Within r²SCAN+rVV10, NiTh5Se4 (I4/m) is found to have a computed band gap with SOC of 0.00 eV.
TaRh3Zn2 (Cmmm, no. 65) was studied in DFT (r2SCAN), where its computed band gap with SOC equals 0.00 eV.
Ce2PuO4Te (P4/mmm, no. 123) was studied in r²SCAN+U, where its computed band gap with SOC equals 0.00 eV.
Within DFT (r2SCAN), Hf6ZrNb (Amm2, no. 38) is found to have a computed band gap with SOC of 0.00 eV.
Within DFT (r2SCAN), Ti6Pt5Ga (C2/m) is found to have a computed band gap with SOC of 0.00 eV.
Within DFT (r2SCAN), LaPtAs (P63/mmc) is found to have a computed band gap with SOC of 0.00 eV.
PdAu5 (Cmmm, no. 65) was studied in DFT (r2SCAN), where its computed band gap with SOC equals 0.00 eV.
Within DFT (r2SCAN), La2TiZnSb2O2 (P-4m2, no. 115) is found to have a computed band gap with SOC of 0.00 eV.